DFT results

Within transition-state theory on ωB97M-V//r2SCAN+rVV10, the reaction Ru(tmm)(CO)3 → Ru(tmm)(CO)2* + CO (Ru(tmm)(CO)3 = tricarbonyl(trimethylenemethane)ruthenium) at a full inhibitor layer of octylphosphonic acid (bound by OctPO3H2 + OH* → PC8H18O3* + H2O; 0.7 per nm²) on methylated amorphous SiO$_{2}$ as a model for SiOCH, with 2.8 Si–CH$_{3}$ nm⁻² and 1.4 OH nm⁻² (supercell area 1.45 nm², p$_{gas}$ = 10 Pa) (remark: not checked against measurements; a spectator ligand has slipped on or left its metal; from a constrained structure, not a true saddle; one patch of a glass that a learned potential made; the constraint may raise the top; the slab may have a lower form; the true top may be higher; with estimated vibrations) is found to have a log10 of the net rate per site in s⁻¹, ignoring competing reactions (150 °C) of -18.9, a log10 of the net rate per site in s⁻¹, ignoring competing reactions (250 °C) of -15.4 and a log10 of the net rate per site in s⁻¹, ignoring competing reactions (350 °C) of -13.0.

The reaction Mo(CO)6 → Mo(CO)5* + CO at a full inhibitor layer of 2,2,6,6-tetramethyl-3,5-heptanedione (enol) (bound by Hthd + NH2* → C11H19O2* + NH3; 1.7 per nm²) on a-Si$_{3}$N$_{4}$ surface bearing 4.3 NH$_{2}$ groups and 4.3 NH groups per nm² (supercell area 1.16 nm², p$_{gas}$ = 10 Pa) was studied in transition-state theory on optB88-vdW//r2SCAN+rVV10 (remark: not checked against measurements; from a constrained structure, not a true saddle; its edge-sharing tetrahedra may be unusually reactive; one patch of a glass that a learned potential made; the final products' energy is unknown; the slab has a lower form; with estimated vibrations), where its log10 of the net rate per site in s⁻¹, ignoring competing reactions (150 °C) equals -61.1, its log10 of the net rate per site in s⁻¹, ignoring competing reactions (250 °C) equals -49.5 and its log10 of the net rate per site in s⁻¹, ignoring competing reactions (350 °C) equals -41.6.